Calculated properties

Mn2Ni5O8 (Immm)
functional: r2SCAN+U
E_form: -1.47 eV per atom

Li5Mn6N6 (C222)
functional: r²SCAN
E_form: -0.53 eV per atom

Co4NiY (P6/mmm)
functional: r²SCAN
E_form: -0.10 eV per atom

BrI2Pd (Fddd)
functional: r2SCAN+rVV10
E_form: -0.25 eV per atom